We ran PBE on Ca5Sb3 (P63/mcm) and found that its total magnetic moment per atom is 0.10 μ_B/atom.